DFT results

single Ru atom on freestanding monolayer h-BN with a divacancy by rev-vdW-DF2 on r2SCAN+rVV10 geometries (remark: not checked against measurements; the saddle is unconfirmed; assumes that the spin changes freely; leaving the opening costs more) → out-of-plane migration barrier through the layer from the landing site 1.21 eV
RuAl(110) (clean surface), C atom (bonded to H, 2 C and Zr; one of 5 alike) of intact adsorbed ZrCp(NMe2)3, surface coverage 1.00 nm⁻² by RPBE ΔSCF on r2SCAN+rVV10 geometries (remark: not checked against measurements; the hole is probably overscreened in this small cell; a charge-transfer final state, so the main line may lie higher) → core-level C 1s binding-energy shift (relative to C bonded to H, 2 C and Zr in gaseous ZrCp(NMe2)3, after adding the adsorbate-free surface's work function) -0.24 eV
Ni_Se defect in a free-standing 1T-PtSe2 monolayer by HSE06 (remark: depends on the cell's size; a hybrid suits the metal reservoir poorly; a lower bound, as the guest's own compounds aren't counted; not checked against measurements) → E^f(q = 0) at the Pt-rich limit, Ni chemical potential set by bulk fcc Ni 1.04 eV, E^f(q = 0) at the Se-rich limit, Ni chemical potential set by bulk fcc Ni 1.81 eV
gas-phase dissociative ionization e⁻ + Ni(CO)2(CNMe) → Ni(CO)2 + CNMe⁺ + 2 e⁻, CNMe: methyl isocyanide by ωB97M-V//ωB97X-D3(BJ) (remark: not checked against measurements) → reaction threshold energy from thermochemistry at 0 K 12.87 eV